Density: theory against experiment

### Cu2SnS3 (P1)
| source | value | notes |
|---|---|---|
| r²SCAN+rVV10 | 4.79 g/cm³ | calculated |
| experiment | 4.75 g/cm³ | mohite, calculated from cell, X-ray |

### orthorhombic PrScO3
| source | value | notes |
|---|---|---|
| DFT-r2SCAN | 5.91 g/cm³ | calculated |
| DFT-HSE06 | 5.94 g/cm³ | calculated |
| DFT (LDA) | 6.17 g/cm³ | calculated |
| experiment | 5.965 g/cm³ | perovskite, from unit-cell volume |

### MgB3O3(OH)5·5H2O (P-1)
| source | value | notes |
|---|---|---|
| r²SCAN+rVV10 | 1.94 g/cm³ | calculated |
| derived from the RPA on the volume (on r²SCAN's orbitals) | 1.865 g/cm³ | calculated |
| experiment | 1.8 g/cm³ | kurnakovite |
| experiment | 1.86 g/cm³ | kurnakovite |
| experiment | 1.85 g/cm³ | kurnakovite |

### TbO(OH) (P21/m)
| source | value | notes |
|---|---|---|
| DFT-PBEsol | 7.213 g/cm³ | calculated |
| r²SCAN+rVV10 | 7.19 g/cm³ | calculated |
| DFT-r2SCAN | 7.11 g/cm³ | calculated |
| experiment | 6980 kg/m³, or 6.98 g/cm³ | monoclinic |

### Ba4Ga4SnSe12 (P-421c)
| source | value | notes |
|---|---|---|
| r²SCAN+rVV10 | 5.2 g/cm³ | calculated |
| experiment | 5.221 g/cm³ | tetragonal, X-ray density |

### anorthite (CaAl2Si2O8) (P-1)
| source | value | notes |
|---|---|---|
| r²SCAN+rVV10 | 2.8 g/cm³ | calculated |
| DFT-r2SCAN | 2.77 g/cm³ | calculated |
| experiment | 2.762 g/cm³ | anorthite, 298 K |

### cubic perovskite RbCoF3
| source | value | notes |
|---|---|---|
| r²SCAN+U | 4.77 g/cm³ | calculated |
| DFT-PBEsol | 4.936 g/cm³ | calculated |
| experiment | 4.757 g/cm³ | perovskite (cubic), 295 K, X-ray |
| experiment | 4.76 g/cm³ | perovskite |

### anti-bixbyite Mg3As2
| source | value | notes |
|---|---|---|
| r²SCAN+rVV10 | 3.16 g/cm³ | calculated |
| DFT-r2SCAN | 3.13 g/cm³ | calculated |
| r²SCANh | 3.14 g/cm³ | calculated |
| experiment | 3.148 g/cm³ | cubic, 298 K |
| experiment | 3.165 g/cm³ | D5_3 |
| experiment | 3.138 g/cm³ | Mn2O3 type, X-ray |